According to r2SCAN+D3(BJ), triclinic SSe (space group #1) (+2% biaxial strain parallel to (001)) (remark: doubtful: it relaxed to a cell whose proportions differ from the given one's by over 8%) has a CBM effective mass of 0.86 mₑ. At the r2SCAN level, tetragonal Au₂CuP (space group #123) shows a mean atomic volume of 16 Å^3/atom. According to PBEsol, trigonal Al₂CoCu₃Hf₂ (space group #156) has a D(E) averaged from about 0.2 eV below to about 0.2 eV above EF of 0.530 states/eV per atom. According to GW (G0W0 from PBEsol), C18H18Br2N2O2 (space group P-1) has a calculated minimum direct band gap of 5.541 eV. According to TASK, Be2Zn2STe3 (space group Pmm2) (at 1.5 GPa) has a threshold energy for strong absorption (10 per micrometer) of 3.982 eV, a reflectance (589 nm) of 19.15 %, an index of refraction at 589 nm of 2.556, an extinction coefficient k at 589 nm of 0.000, an index of refraction at 193 nm of 2.890 and an extinction coefficient k at 193 nm of 2.556. According to PET-OMat-S (machine-learned potential), MgZnSi (space group P63/mmc) has a softest optical mode frequency at q = 0 (negative if unstable) of -97.79 cm-1. At the AM05 level, tetragonal CrCu₂NZn (space group #123) shows a D(E) averaged from about 0.2 eV below to about 0.2 eV above EF of 0.515 states/eV per atom, a spin polarization near the Fermi level of 25.22 % and a maximum atom-resolved spin moment of 1.337 μB. According to PBEsol, La2CoO4 (space group Cmce) (no spin) has a unit-cell edge length a of 5.386 angstrom, a b of 12.23 angstrom, a unit-cell parameter c of 5.386 angstrom, a ρ_calc of 7.506 g/cm3 and a ⟨dNN⟩ of 2.087 angstrom. Experiment gives La2CoO4 (distorted K2NiF4 type, Cmce) a = 3.896, c = 12.66 Å (pseudo-tetragonal cell, on the paper's own axes). According to vdW-DF, tetragonal Cd₄PbS₅ (space group #139) has a mean atomic volume of 24 Å^3/atom. At the r2SCAN level, monoclinic Ga₂GeS₄ (space group #12) shows a formation enthalpy of -0.5 eV/atom. At the r2SCAN level, orthorhombic NbRh (space group #65) shows a unit-cell edge length a of 6.458 angstrom, a b of 6.813 angstrom, a unit-cell parameter c of 2.858 angstrom, a ρ_calc of 10.34 g/cm3 and a ⟨dNN⟩ of 2.738 angstrom. At the TASK level, Au2GeSe3 (space group Cc) (remark: doubtful) shows a CBM effective mass of 1.19 mₑ. At the r2SCAN level, Zr4Pt7Ge6 (space group Im-3m) shows a formation enthalpy of -0.8 eV/atom. At the DD-RSH-CAM+SOC level, triclinic C₆H₁₄N₂O₁₀ (space group #2) shows a calculated minimum direct band gap of 7.644 eV. At the PBEsol+SOC level, tetragonal Co₄MgZn₃ (space group #123) shows a D(E) averaged from about 0.2 eV below to about 0.2 eV above EF of 1.376 states/eV per atom, a maximum atom-resolved spin moment of 1.348 μB and a maximum absolute local orbital moment of 0.111 μB. At the PET-OMAD-S (machine-learned potential) level, tetragonal CuGa₄La₂Pd₃ (space group #115) (remark: doubtful: it relaxed to a cell whose proportions differ from the given one's by over 8%) shows a softest optical mode frequency at q = 0 (negative if unstable) of 34.16 cm-1. At the PBEsol level, Sc2TeS (space group R3m) (+2% biaxial strain in the (10-10) plane) (remark: doubtful: the k-mesh, or the interpolation on it, may be too coarse) shows a D(E) averaged from about 0.2 eV below to about 0.2 eV above EF of 0.222 states/eV per atom and a mean magnitude of the group velocity on the Fermi surface of 2.870 10⁵ m/s. At the TASK level, tetragonal CrRaS₂ (space group #129) (+4.5% biaxial strain parallel to (001)) shows a D(E) averaged from about 0.2 eV below to about 0.2 eV above EF of 0.204 states/eV per atom, a spin polarization near the Fermi level of 100 % and a maximum atom-resolved spin moment of 3.870 μB. According to PET-MAD-S 1.6+D3(BJ) (machine-learned potential), orthorhombic Cd₄SSeTe₂ (space group #39) has a formation enthalpy of -0.7 eV/atom. According to SOGGA11, monoclinic Li₃Pd₂PtSi₃Y₃ (space group #9) has a formation enthalpy of -0.8 eV/atom. According to r2SCAN, Zr4MoC4 (space group I4/m) has a ρ_calc of 6.845 g/cm3, a ⟨dNN⟩ of 2.200 angstrom, a unit-cell edge length a of 7.215 angstrom, a unit-cell parameter c of 4.743 angstrom and an average of the 4 shortest interatomic distances from the Mo site of 2.198 angstrom. At the r2SCAN+D3(BJ) level, trigonal MoNbS₆Ti (space group #156) (-2% biaxial strain parallel to (0001)) (remark: doubtful: the average over energy may be far from the value at the Fermi level itself, and can even change the other way) shows a D(E) averaged from about 0.2 eV below to about 0.2 eV above EF of 0.385 states/eV per atom. At the rev-vdW-DF2 level, monoclinic Cl₆MgSr₂ (space group #12) shows a mean atomic volume of 25 Å^3/atom. At the PBEsol level, monoclinic Fe₄NiPt₃ (space group #12) shows a mean atomic volume of 13 Å^3/atom. According to PET-OMat-S (machine-learned potential), trigonal AgCoRu (space group #156) has a softest optical mode frequency at q = 0 (negative if unstable) of 48.65 cm-1. According to HSE12, monoclinic Hf₂Se₃ (space group #12) has a calculated bandgap of 0.0 eV. At the SOGGA level, orthorhombic RhZr (space group #65) shows a calculated bandgap of 0.0 eV. Measurements on RhZr (phase not stated) find a band gap of 0 eV (a metal, no gap). At the HSE06 level, monoclinic Al₂In₃PSb₄ (space group #5) (-3% biaxial strain parallel to (001)) shows a longest Sb bond length in the first coordination shell of 2.805 angstrom and a strain perpendicular to the (001) plane of 2.509 %. According to PBEsol, MgCdCu2Te4 (space group I-4m2) has a mean atomic volume of 23 Å^3/atom. According to Stillinger-Weber (force field), CdZn3S2Te2 (space group R3m) has a single-crystal elastic constant C44 of 24.49 GPa, a ν (Hill average) of 0.340, a polycrystalline longitudinal sound velocity of 4.938 km s⁻¹, a transverse wave speed cT in a polycrystalline solid of 2.433 km s⁻¹ and a Debye temperature (elastic) of 278.2 K. According to HSE06, rhombohedral LaP₂Y (space group #166) has a D(E) averaged from about 0.2 eV below to about 0.2 eV above EF of 0.032 states/eV per atom. At the SevenNet-0 (machine-learned potential) level, trigonal Mn₃Se₂Sn₃Te₄ (space group #156) (remark: doubtful: it relaxed to a cell whose proportions differ from the given one's by over 8%; without LO-TO splitting) shows a highest-frequency Γ mode without LO–TO splitting of 208 cm-1.